| crystal | space group | system | functional | calculated direct gap E$_g$,dir [eV] |
|---|---|---|---|---|
| SnGeSSe$_3$ | Cm, #8 | 2D form, 1L | PBE+D3(BJ) | 0.501 |